Computed values

Compound  Case  Method  Remark  Result
dimerized Si(100)-(2×1) slab bearing one NH₂ per dimer along one side of the row and one H per dimer along the other  reaction Si-H* + MoOCl4 → Si-MoOCl3* + HCl, 1.18 nm² surface unit cell  r2SCAN+rVV10  -  dTS(Mo–Si) of the bond formed in the reaction 2.73 Å; Si–H separation at the saddle point for the bond that breaks 1.83 Å; Mo–Cl separation at the saddle point for the bond that breaks 2.95 Å; TS imaginary frequency (lower bound) 545 cm⁻¹
amorphous SiO₂ with 4.1 OH/nm²  reaction C4H11O2Si* + H2 → C4H12O2Si + H* at a full inhibitor layer of butyltrihydroxysilane (bound by Si(nBu)(OH)3 + H* → SiC4H11O2* + H2O; 2.8 per nm²), 1.45 nm² surface unit cell  r2SCAN+rVV10  this method missed its lab check on layers' densities and losses; one patch of a glass that a learned potential made; the slab has a lower form  ΔE‡ (from the adsorbed state) 2.62 eV; ETS relative to the separated reactants 2.55 eV; reaction energy before product desorption, relative to the separated reactants 0.89 eV; reaction energy to the fully separated products, referenced to the separated reactants 2.25 eV; byproduct desorption energy, E_des 1.36 eV
bare Cu(111)  reaction AlHMe2 → AlMe2* + H* (AlHMe2 = hydridodimethylaluminium) at a full inhibitor layer of butanethiol (bound by BuSH → C4H9S* + ½ H2; 6.1 per nm²), 1.48 nm² cell, gas at 10 Pa  transition-state theory on r2SCAN+rVV10  not checked against measurements; from a constrained structure, not a true saddle; the top may be a constrained point on the way into the layer; with estimated vibrations  log10 of the pre-exponential factor for the reaction from the adsorbed state in s⁻¹ at 250 °C 12.1; log10 k_fwd (k_fwd in s⁻¹, adsorbed reactant) at 250 °C -8.7
amorphous HfO2 with 6.7 OH per nm²  reaction O-H* + ZrCl4 → O-ZrCl3* + HCl at a full inhibitor layer of aniline (bound by aniline + OH* → C6H6N* + H2O; 4.2 per nm²), 1.19 nm² cell, gas at 10 Pa  transition-state theory on ωB97M-V//r2SCAN+rVV10  not checked against measurements; one patch of a glass that a learned potential made; with estimated vibrations  base-10 logarithm of the per-site net rate in s⁻¹ at 150 °C, assuming no competing reactions -4.3; base-10 logarithm of the per-site net rate in s⁻¹ at 250 °C, assuming no competing reactions -3.8; base-10 logarithm of the per-site net rate in s⁻¹ at 350 °C, assuming no competing reactions -3.5